Simulation summary

Formula, Space group, Functional, Magnetic moment [μB/atom]
orthorhombic BiIn₂Te₃, Immm, r2SCAN+rVV10, 0.00